DFT results

We ran GGA-PBEsol on the (010) surface plane of Cu₂HfS₃ in P2₁/m (3.6 Å film) and found that its surface energy σ is 0.42 J/m2.

We ran r²SCAN on the (100) surface plane of BaIn₄Bi₂ in P4₂/mnm (9.1 Å film) and found that its surface energy σ is 0.32 J/m2.

When the (100) surface plane of B19 TiAu martensite (13.8 Å film) is calculated with AM05 (remark: doubtful: it includes the strain energy of another functional's geometry), the surface energy σ is 1.94 J/m2.

We ran AM05 on the (100) surface of In4AlP3Sb2 in I-4m2 (4.3 Å film) (remark: doubtful: it includes the strain energy of another functional's geometry) and found that its surface energy σ is 0.47 J/m2.